Simulation summary

α-quartz SiO2 (P3221), S on O's site next to interstitial H, charge +1, C1 symmetry, local vibrational mode: the highest of 2, mainly a stretch of S-H by DFT-r2SCAN => mode kinetic energy fraction on the defect H 0.97, mode kinetic energy fraction on S at 1.36 Å from the defect's H 0.03, tilt of the defect H atom's oscillation direction away from the c-axis 45 deg
diamond cubic silicon (#227), B interstitial defect, charge -1, C1 but nearly Cs symmetry, local vibrational mode: the highest of 3 by DFT-r2SCAN => mode kinetic energy fraction on the defect B 0.83, squared amplitude of the normalized mass-weighted eigenvector on a Si atom 1.94 Å from the defect B 0.09, squared amplitude of the normalized mass-weighted eigenvector on a Si atom 2.00 Å from the defect B 0.06, tilt of the defect B atom's oscillation direction away from ⟨111⟩ 5 deg
4H-silicon carbide, complex of a Ga dopant on a Si site and a H interstitial defect, 4H polytype, charge 0, C1 symmetry, local vibrational mode: the 2nd highest of 3, a bend or wag of H across its bond to C by DFT-r2SCAN => mode kinetic energy fraction on the defect H 0.89, squared amplitude of the normalized mass-weighted eigenvector on a C atom 1.10 Å from the defect H 0.09, tilt of the defect H atom's oscillation direction away from the c-axis 49 deg
wurtzite gallium nitride, Si dopant on a N site, charge -1, C3v symmetry, local vibrational mode: the highest of 2, 2-fold degenerate, in a phonon gap by DFT-r2SCAN => mode kinetic energy fraction on the defect Si 0.66, kinetic energy fraction of the mode localised on the largest contributor of the 3 Ga neighbours at 2.19 Å from the defect Si 0.08, fraction of the mode's kinetic energy on a Ga atom 2.19 Å from the defect's Si atom (2nd largest fraction among 3 such atoms) 0.08, 3rd highest kinetic energy distribution (KED) fraction among the 3 gallium atoms 2.19 Å from the defect's silicon 0.06
zinc blende indium phosphide, complex of a N dopant on a P site and an O dopant on a P site, charge 0, Cs symmetry, local vibrational mode: the 4th highest of 6 by DFT-r2SCAN => mode kinetic energy fraction on the defect O 0.86, mode kinetic energy fraction on the defect N 0.06, mode kinetic energy fraction on In at 2.20 Å from the defect's O 0.02, tilt of the defect O atom's oscillation direction away from ⟨111⟩ 19 deg
bixbyite In2O3 (Ia-3), C on O's site, charge +2, C1 symmetry, local vibrational mode: the highest of 3, mainly a stretch of O-C by DFT-r2SCAN => mode kinetic energy fraction on the defect C 0.63, mode kinetic energy fraction on O at 1.27 Å from the defect's C 0.36, tilt of the defect C atom's oscillation direction away from ⟨110⟩ 19 deg
monoclinic HfO2 (P21/c), S on O's site next to interstitial H, charge +1, at a 3-fold site of O, C1 symmetry, local vibrational mode: the highest of 2, mainly a stretch of O-H by DFT-r2SCAN => mode kinetic energy fraction on the defect H 0.94, mode kinetic energy fraction on O at 0.97 Å from the defect's H 0.06
α-Al2O3 (R-3c), C on Al's site next to F on O's site, charge +2, C1 symmetry, local vibrational mode: the highest of 3 by DFT-r2SCAN => mode kinetic energy fraction on the defect C 0.75, mode kinetic energy fraction on O at 1.29 Å from the defect's C 0.13, mode kinetic energy fraction on O at 1.30 Å from the defect's C 0.07, tilt of the defect C atom's oscillation direction away from the c-axis 89 deg